First-principles data

tetragonal Y3HfCu2 (P4/mmm) by r²SCAN => DOS within ~0.2 eV of EF 0.812 states/eV per atom, free-carrier plasma energy averaged over all directions 3.690 eV, ab-plane unscreened plasma frequency 4.148 eV, Drude plasma frequency for light polarized along c 2.538 eV, orientationally averaged ρλ figure of merit 15.29 10⁻¹⁶ Ω m², basal-plane ρλ 12.04 10⁻¹⁶ Ω m²
Ba2BiTaO6 (C2/m) by r²SCAN => static εr 106.4